Simulation summary

AlBN2 [#26]
functional: HSE06
calculated band gap E_g: 5.51 eV

Ba2I6Sn [#12], fixed Sr2SnI6 cell
functional: DD-r2SCANH
calculated band gap E_g: 3.55 eV

alpha-silver gallium oxide, ε_biax = -3% in the (0001) plane, all other strains zero
functional: HSE06
calculated band gap E_g: 2.12 eV
lab value: unstrained AgGaO2 (α, delafossite, R-3m): band gap 2.38 eV

Sb2Se5 [C2/c]
functional: HSE06
calculated band gap E_g: 0.00 eV

Al2HfRu [#216], fixed TiRuAl2 cell
functional: HSE06
calculated band gap E_g: 0.75 eV

silver aluminium telluride [#166]
functional: LDA (VWN)
calculated band gap E_g: 0.00 eV
lab value: AgAlTe2 (chalcopyrite, I-42d): band gap 2.2 eV

SeSr9Te2 [#12]
functional: HSE06
calculated band gap E_g: 0.00 eV

Hg4SSe3 [#8]
functional: revM11
calculated band gap E_g: 3.86 eV

SnGe5N8 [F-43m], +0.8% biaxial strain in the (001) plane
functional: HSE06
calculated band gap E_g: 2.93 eV

As4Ga4HgTe [#160]
functional: HISS
calculated band gap E_g: 0.43 eV

AlLuO6Y2 [#148]
functional: HSE12s
calculated band gap E_g: 6.15 eV

potassium tetrachloroplatinate(II) [#123]
functional: MS-B86bl
calculated band gap E_g: 2.21 eV